Na2AgPO4 [I-42m] / PBEsol / hole mass (harmonic mean over directions) 1.743 m_e / shear modulus (Hill average) 21.35 GPa / Young's modulus (Hill average) 57.84 GPa / elastic constant C11 94.40 GPa / elastic constant C12 63.72 GPa
As4 Cd1 Mg1 Si2 [#82] / HLE16 / hole mass (harmonic mean over directions) 0.262 m_e
Pb5 Se4 Te1 [#71] / r2SCAN / hole mass (harmonic mean over directions) 0.130 m_e
Hf2 S1 Se3 [#6] / r2SCAN+D3(BJ) / hole mass (harmonic mean over directions) 0.291 m_e
Br2 Cs1 F1 Sn1 [#11] / r2SCAN+SOC (remark: doubtful) / hole mass (harmonic mean over directions) 1.132 m_e
RbLiSeO4 [F-43m] / r2SCAN (remark: doubtful) / hole mass (harmonic mean over directions) 2.316 m_e
Ga2 S1 Te1 [#12] / SCAN+rVV10 / hole mass (harmonic mean over directions) 0.321 m_e
Ag1 Fr1 O2 [#63] / PBEsol (remark: doubtful) / hole mass (harmonic mean over directions) 2.531 m_e
ScY2AlO6 [C2/m] / r2SCAN+D3(BJ)-ATM / hole mass (harmonic mean over directions) 1.076 m_e
Cu1 Te2 Y1 [#160] / r2SCAN+D3(BJ) / hole mass (harmonic mean over directions) 0.349 m_e
La1 Se6 Tl3 Y2 [#12] / PBEsol / hole mass (harmonic mean over directions) 0.259 m_e / shear modulus (Hill average) 23.85 GPa / Young's modulus (Hill average) 60.41 GPa / highest zone-centre vibration of the computed cell 182.9 cm⁻¹ / energy of mixing from LaTlSe2 and YTlSe2 in the R-3m structure 3.927 meV/atom / Poisson's ratio (Hill average) 0.266
Hf1 Lu2 N2 O4 Zr1 [#5] / r2SCAN / hole mass (harmonic mean over directions) 1.014 m_e
Mg2 Se2 Te5 Zn5 [#160] / r2SCAN / hole mass (harmonic mean over directions) 0.325 m_e
Ir1 P1 Te1 [#198] / r2SCAN / hole mass (harmonic mean over directions) 0.349 m_e
Ba1 Bi1 Mg2 Sb1 [#156] / PBEsol / hole mass (harmonic mean over directions) 0.181 m_e / shear modulus (Hill average) 24.20 GPa / Young's modulus (Hill average) 59.75 GPa / elastic constant C11 70.81 GPa / elastic constant C12 22.05 GPa
S1 Se3 Sn5 Te1 [#107] / HSE06 (remark: doubtful: the gap is so narrow that the bands may be inverted) / hole mass (harmonic mean over directions) 0.136 m_e